First-principles data

crystal & space group & case & theory & remark & result \\
\hline
4H-SiC & P63mc & +4.5% shear strain between [0001] and [1-100] & PET-OMat-S (machine-learned potential) & - & elastic strain energy 10.34 meV atom⁻¹; tangential stress 7.020 GPa \\
SrO2 & C2/c & - & HSE06 & - & calculated band gap E$_{g}$ 5.12 eV \\
Al$_{2}$Ga$_{2}$N$_{3}$P & Cmm2 & - & PBEsol+SOC & - & calculated min. direct gap 0.196 eV \\
Sc3S4 & I4/mmm & +0.8% biaxial strain in the (100) plane & PBEsol & - & λ$_{e}$-ph 0.257; electronic MFP λ$_{e}$ (T = 300 K) 9.554 nm \\
barium lanthanum selenide (BaLa$_{2}$Se$_{3}$) & P$\bar{3}$m1 & - & MACE-MPA-0 (machine-learned potential) & - & formation enthalpy -2.00 eV/atom \\
Cd-Ru-Al compound CdRu$_{2}$Al$_{3}$ & P4/mmm & - & WC & - & DOS near E$_{F}$ (about ±0.2 eV) 0.262 states/eV per atom \\
CsGeSbI$_{6}$ & P312 & on the lattice of TlGeSbI6 & r²SCAN & - & direction-averaged optical dielectric constant 5.172; directionally averaged long-wavelength refractive index 2.274 \\
stannite-type InMn$_{2}$CuSe$_{4}$ & - & - & MACE-MPA-0+D3(BJ) (machine-learned potential) & - & average volume per atom 24.4 A^3/atom \\
CuPdAsO & P4/nmm & - & r²SCAN & - & calculated band gap E$_{g}$ 0.00 eV \\
Rb2ZrCl4Br2 & I4/m & - & PET-OMat-S+D3(BJ) (machine-learned potential) & - & lowest zone-center optical phonon frequency (negative if imaginary) 33.97 cm^-1 \\
LiCo2GaO4 & I-42m & - & MACE-MPA-0 (machine-learned potential) & not the ground state & average volume per atom 11.8 A^3/atom \\
GaAlCo$_{4}$Fe$_{2}$C$_{2}$ & I4/mmm & - & MACE-MPA-0 (machine-learned potential) & - & compression modulus 204 GPa \\